Simulation summary

Sc4Ge2C (space group I4/mmm); r2SCAN meta-GGA; C11 228 GPa; C12 24.2 GPa; C13 40.2 GPa; C33 211 GPa; C44 51.4 GPa; C66 64.4 GPa
Ni2NbSn (space group P6_3/mmc); r2SCAN meta-GGA; C11 279 GPa; C12 161 GPa; C13 134 GPa; C33 259 GPa; C44 71.1 GPa